Within r²SCAN+U shifted to the HSE06 gap, Rb$_3$CeAc$_2$O$_6$ (rubidium cerium actinium oxide) (space group C2/m) is found to have a calculated E$_{onset}$ − E$_g$ of 0.97 eV, a direct absorption onset at α = 10 μm⁻¹ of 5.67 eV, a direct-transition absorption coefficient α(589 nm) of 0.00 per μm and an ideal solar cell efficiency η (thickness L = 0.5 μm, direct absorption) of 5.8 %.
Ca$_4$BiSbS (space group I4mm) was studied in r²SCAN shifted to the HSE06 gap + spin-orbit coupling, where its calculated E$_{onset}$ − E$_g$ equals 0.31 eV, its direct absorption onset at α = 10 μm⁻¹ equals 1.85 eV, its direct-transition absorption coefficient α(589 nm) equals 16 per μm and its ideal solar cell efficiency η (thickness L = 0.5 μm, direct absorption) equals 24.5 %.
Within r²SCAN+rVV10 shifted to the HSE06 gap, Cs2TiI2Br4 (space group I4/mmm) is found to have a calculated E$_{onset}$ − E$_g$ of 0.14 eV, a direct absorption onset at α = 10 μm⁻¹ of 2.50 eV, a direct-transition absorption coefficient α(589 nm) of 0.00 per μm and an ideal solar cell efficiency η (thickness L = 0.5 μm, direct absorption) of 16.4 %.
Within r²SCAN+rVV10 shifted to the HSE06 gap, TlScI$_4$ (thallium scandium iodide) (space group C2/m) is found to have a calculated E$_{onset}$ − E$_g$ of 0.56 eV, a direct absorption onset at α = 10 μm⁻¹ of 3.06 eV, a direct-transition absorption coefficient α(589 nm) of 0.041 per μm and an ideal solar cell efficiency η (thickness L = 0.5 μm, direct absorption) of 10.3 %.
As$_2$TeSe$_2$ (space group R3m) was studied in r²SCAN+rVV10 shifted to the HSE06 gap, where its calculated E$_{onset}$ − E$_g$ equals 0.09 eV, its direct absorption onset at α = 10 μm⁻¹ equals 1.22 eV, its direct-transition absorption coefficient α(589 nm) equals 76 per μm and its ideal solar cell efficiency η (thickness L = 0.5 μm, direct absorption) equals 26.8 %.
Within r²SCAN+rVV10 shifted to the HSE06 gap, BiNpBr$_6$ (bismuth neptunium bromide) (space group C2/m) is found to have a calculated E$_{onset}$ − E$_g$ of 0.03 eV, a direct absorption onset at α = 10 μm⁻¹ of 2.71 eV, a direct-transition absorption coefficient α(589 nm) of 0.00 per μm and an ideal solar cell efficiency η (thickness L = 0.5 μm, direct absorption) of 8.8 %.
Within r²SCAN+rVV10 shifted to the HSE06 gap, β-ZrNBr is found to have a calculated E$_{onset}$ − E$_g$ of 1.21 eV, a direct absorption onset at α = 10 μm⁻¹ of 3.87 eV, a direct-transition absorption coefficient α(589 nm) of 0.00 per μm and an ideal solar cell efficiency η (thickness L = 0.5 μm, direct absorption) of 1.0 %.
Within r²SCAN shifted to the HSE06 gap, TlCr$_5$S$_8$ (thallium chromium sulfide) (space group C2/m) is found to have a calculated E$_{onset}$ − E$_g$ of 0.50 eV, a direct absorption onset at α = 10 μm⁻¹ of 2.58 eV, a direct-transition absorption coefficient α(589 nm) of 0.00 per μm and an ideal solar cell efficiency η (thickness L = 0.5 μm, direct absorption) of 12.1 %.
Ba$_2$CmWO$_6$ (space group C2/m) was studied in r²SCAN+U shifted to the HSE06 gap, where its calculated E$_{onset}$ − E$_g$ equals 1.53 eV, its direct absorption onset at α = 10 μm⁻¹ equals 3.00 eV, its direct-transition absorption coefficient α(589 nm) equals 0.11 per μm and its ideal solar cell efficiency η (thickness L = 0.5 μm, direct absorption) equals 6.2 %.
Within r²SCAN shifted to the HSE06 gap + spin-orbit coupling, Bi$_2$Te$_3$ (bismuth telluride) (space group C2/m) is found to have a calculated E$_{onset}$ − E$_g$ of 0.04 eV, a direct absorption onset at α = 10 μm⁻¹ of 0.93 eV, a direct-transition absorption coefficient α(589 nm) of 75 per μm and an ideal solar cell efficiency η (thickness L = 0.5 μm, direct absorption) of 10.2 %.
Within r²SCAN shifted to the HSE06 gap, Cu$_2$ZnSiTe$_2$S$_2$ (space group Fmm2) is found to have a calculated E$_{onset}$ − E$_g$ of 0.51 eV, a direct absorption onset at α = 10 μm⁻¹ of 2.66 eV, a direct-transition absorption coefficient α(589 nm) of 4.6 per μm and an ideal solar cell efficiency η (thickness L = 0.5 μm, direct absorption) of 19.5 %.
Within r²SCAN shifted to the HSE06 gap, Gd$_3$SbO$_3$ (space group C2/m) is found to have a calculated E$_{onset}$ − E$_g$ of 0.11 eV, a direct absorption onset at α = 10 μm⁻¹ of 1.44 eV, a direct-transition absorption coefficient α(589 nm) of 7.4 per μm and an ideal solar cell efficiency η (thickness L = 0.5 μm, direct absorption) of 29.9 %.
Within r²SCAN shifted to the HSE06 gap, Na3CuTi2S6 (space group C2/m) is found to have a calculated E$_{onset}$ − E$_g$ of 0.06 eV, a direct absorption onset at α = 10 μm⁻¹ of 1.27 eV, a direct-transition absorption coefficient α(589 nm) of 15 per μm and an ideal solar cell efficiency η (thickness L = 0.5 μm, direct absorption) of 31.5 %.
Ba$_4$Si$_2$Te$_5$Se$_3$ (space group P1) was studied in r²SCAN+rVV10 shifted to the HSE06 gap, where its calculated E$_{onset}$ − E$_g$ equals 0.40 eV, its direct absorption onset at α = 10 μm⁻¹ equals 3.06 eV, its direct-transition absorption coefficient α(589 nm) equals 0.00 per μm and its ideal solar cell efficiency η (thickness L = 0.5 μm, direct absorption) equals 11.8 %.
Within r²SCAN+rVV10 shifted to the HSE06 gap, SrSe$_2$ (strontium selenide) (space group I4/mcm) is found to have a calculated E$_{onset}$ − E$_g$ of 1.06 eV, a direct absorption onset at α = 10 μm⁻¹ of 3.00 eV, a direct-transition absorption coefficient α(589 nm) of 0.00 per μm and an ideal solar cell efficiency η (thickness L = 0.5 μm, direct absorption) of 5.8 %.
Li$_2$Ba$_2$CeS$_5$ (lithium barium cerium sulfide) (space group C2/m) was studied in r²SCAN shifted to the HSE06 gap, where its calculated E$_{onset}$ − E$_g$ equals 0.33 eV, its direct absorption onset at α = 10 μm⁻¹ equals 2.95 eV, its direct-transition absorption coefficient α(589 nm) equals 0.00 per μm and its ideal solar cell efficiency η (thickness L = 0.5 μm, direct absorption) equals 10.9 %.